r²SCAN+rVV10 predicts that As replacing Te in zinc-blende ZnTe has a net atomic charge of As from Bader analysis, defect charge state -1 of -0.79 e.
r²SCAN+rVV10 gives As replacing Se in cristobalite-like germanium diselenide (space group I-42d) a net atomic charge of As from Bader analysis, defect charge state +1 of 0.14 e, a net atomic charge of As from Bader analysis, defect charge state 0 of -0.06 e and a net atomic charge of As from Bader analysis, defect charge state -1 of -0.30 e.